Simulation summary

W2SeS3 (P63/mmc, #194) was studied in r2SCAN meta-GGA, where its theoretical band gap equals 1.29 eV.